DFT results

r²SCAN+rVV10 predicts that the reaction Si-O + NH3 → Si-NH2 + H-O of one molecule with one Si-O bond in Hf2Si2O5N2 glass (at one 1.65 Å bond picked as typical, with the attacked Si bonded to 2 O and 2 N, and the leaving O to 1 Si and 2 Hf at angles of 85° and 133° to the bond, in the product) (remark: a learned potential made the glass; other bonds change too) has a distance from the attacked Si to the leaving O of 3.15 Å, a distance from the attacked Si to the molecule's N of 1.74 Å, a distance from the molecule's N to the transferred H of 3.25 Å and a distance from the leaving O to the transferred H of 0.98 Å.